{"compound": "reaction CO* → C* + O* on Al/Co-terminated CoAl(110) precovered with 6.6 O per nm²", "system": "surface cell area 0.91 nm²", "method": "RPBE//rev-vdW-DF2", "remark": "the program warned about an electronic state", "activation energy from the adsorbed reactant [eV]": 1.90}
{"compound": "the reaction SiH3Cl* → SiH3* + Cl* on Si-terminated Mo3Si(110) precovered with 3.7 N(CH3)2 per nm²", "system": "1.35 nm² cell", "method": "rev-vdW-DF2", "remark": "this method missed its lab check on clean surfaces' barriers; an adsorbed state may be short-lived; the layer rearranges into a higher form than its reference, and a lower one may exist; the search may have missed a lower arrangement of the layer", "activation energy from the adsorbed reactant [eV]": 0.42}
{"compound": "reaction Rh(hfac)(CO)2* → Rh(CO)2* + hfac* on Rh(211) precovered with 5.6 Al per nm²", "system": "1.78 nm² cell, hfac: hexafluoroacetylacetonate", "method": "RPBE//rev-vdW-DF2", "remark": "it may split as it lands; DFT didn't follow the whole path", "activation energy from the adsorbed reactant [eV]": 2.16}
{"compound": "reaction Ru(EtCp)2* → Ru(EtCp)* + (EtCp)* on Ru(10-15) precovered with 5.9 NH per nm²", "system": "surface cell area 1.69 nm²", "method": "r²SCAN+rVV10//rev-vdW-DF2", "remark": "the same calculation in rev-vdW-DF2 missed its lab check on clean surfaces' barriers; the layer rearranges into a higher form than its reference, and a lower one may exist; an adsorbate's ring lies on the surface, and has nearly left its metal; an adsorbed state may be short-lived; the barrier may be too high, as the path starts above the reactants' lowest state; the search may have missed a lower arrangement of the layer", "activation energy from the adsorbed reactant [eV]": 0.59}
{"compound": "the reaction Al(CH3)* → Al* + CH3* on Al-terminated Al3Ti(110) precovered with 5.7 Al(CH3) per nm²", "system": "1.4 nm² cell", "method": "rev-vdW-DF2", "remark": "this method missed its lab check on clean surfaces' barriers; the layer has a lower arrangement that the search missed; the barrier may be too high, as the path starts above the reactants' lowest state; the saddle has no imaginary mode on a rigid slab; the search may have missed a lower arrangement of the layer", "activation energy from the adsorbed reactant [eV]": 0.67, "ΔETS relative to the clean surface (gas-phase reference for both) [eV]": -0.19}
{"compound": "the reaction SiH2Cl2* → SiH2Cl* + Cl* on Si-terminated PtSi(011) (axes b < a < c) precovered with 5.1 F per nm²", "system": "1.58 nm² cell", "method": "RPBE//rev-vdW-DF2", "remark": "the reactant is unbound in this method, so this means little", "activation energy from the adsorbed reactant [eV]": 2.47}
{"compound": "reaction Ni(iPr-dad)2* → Ni(CH3CH(CH3)NCHCHNC(CH3)CH3)(iPr-dad)* + H* on Al/Ni-terminated NiAl(110) precovered with 0.6 iPr-dad per nm²", "system": "1.64 nm² cell, iPr-dad: 1,4-diisopropyl-1,4-diazabutadiene", "method": "RPBE//rev-vdW-DF2", "remark": "the reactant is unbound in this method, so this means little", "activation energy from the adsorbed reactant [eV]": 1.51}
{"compound": "reaction Co(Me-amd)2* → Co(CH3NC(CH3)NCH2)(Me-amd)* + H* on Co/Si-terminated CoSi(100) precovered with 2.6 Me-amd per nm²", "system": "1.56 nm² cell, Me-amd: N,N'-dimethylacetamidinate", "method": "rev-vdW-DF2", "remark": "this method missed its lab check on clean surfaces' barriers; the surface itself rearranges; the layer rearranges into a higher form than its reference, and a lower one may exist", "activation energy from the adsorbed reactant [eV]": 0.67}
{"compound": "reaction Ni(Me-amd)* → Ni* + Me-amd* on Si-terminated NiSi2(111) precovered with 5.2 CH3 per nm²", "system": "1.15 nm² cell, Me-amd: N,N'-dimethylacetamidinate", "method": "rev-vdW-DF2", "remark": "this method missed its lab check on clean surfaces' barriers; the barrier may be too high, as the path starts above the reactants' lowest state; the saddle has no imaginary mode on a rigid slab", "activation energy from the adsorbed reactant [eV]": 1.46, "reverse activation barrier from the separately adsorbed products [eV]": 1.23, "ΔETS relative to the clean surface (gas-phase reference for both) [eV]": 0.62}
{"compound": "the reaction Ir(acac)(CO)2* → Ir(CH3C(O)CC(CH3)O)(CO)2* + H* on Ir(111) precovered with 3.7 NH per nm²", "system": "1.61 nm² cell, acac: acetylacetonate", "method": "rev-vdW-DF2", "remark": "this method missed its lab check on clean surfaces' barriers; the layer has a lower arrangement that the search missed; the barrier may be far too high, as the path may not begin at the reactant's lowest pose; the search may have missed a lower arrangement of the layer", "activation energy from the adsorbed reactant [eV]": 1.05, "transition-state energy referenced to the vapor-phase reactant [eV]": -1.58, "ΔETS relative to the clean surface (gas-phase reference for both) [eV]": 0.39}
{"compound": "step CHNH* → CH* + NH* on the θ phase of CuAl2, (101) facet, Al/Cu-terminated", "method": "rev-vdW-DF2", "remark": "this method missed its lab check", "activation energy from the adsorbed reactant [eV]": 1.31}
{"compound": "dissociation of adsorbed COH into adsorbed OH and adsorbed carbon on the Si-terminated ZrSi2(021) surface (axis setting c < a < b)", "method": "rev-vdW-DF2", "remark": "this method missed its lab check", "activation energy from the adsorbed reactant [eV]": 0.33}